Simulation summary

hybrid DFT (HSE06) predicts that the C<sub>i</sub>-O<sub>i</sub> complex in Si (charge +1, spin 1/2, about Cs symmetry, nucleus: Si with 1 C at 1.81 Å and 3 Si at 2.34 to 2.39 Å, 1.81 Å from the atom with the most spin) (remark: sensitive to the k-mesh; rough, as it's sensitive to the k-mesh; the isotropic part lacks core polarization) has a principal ²⁹Si hyperfine value (smallest in size) of 27.1 MHz, a principal ²⁹Si hyperfine value (middle in size) of 30.2 MHz and a principal ²⁹Si hyperfine value (largest in size) of 32.6 MHz.
hybrid DFT (HSE06) predicts that interstitial Au in β-Si3N4 [P63/m] (charge -2, spin 1/2, about Cs symmetry, nucleus: Si with 4 N at 1.74 to 1.79 Å, 2.92 Å from the atom with the most spin) (remark: this charge is never the stable one; the isotropic part lacks core polarization) has a principal ²⁹Si hyperfine value (smallest in size) of -9.57 MHz, a principal ²⁹Si hyperfine value (middle in size) of -9.60 MHz and a principal ²⁹Si hyperfine value (largest in size) of -11.7 MHz.
hybrid DFT (HSE06) gives the F<sub>i</sub>-F<sub>i</sub> complex in 4H-SiC (4H polytype, charge -1, spin 1/2, about Cs symmetry, nucleus: Si with 4 C at 1.85 to 1.89 Å, 4.36 Å from the atom with the most spin, mean of 2 alike) (remark: this charge is never the stable one; the isotropic part lacks core polarization) a principal ²⁹Si hyperfine value (smallest in size) of -15.3 MHz, a principal ²⁹Si hyperfine value (middle in size) of -15.5 MHz and a principal ²⁹Si hyperfine value (largest in size) of -21.9 MHz.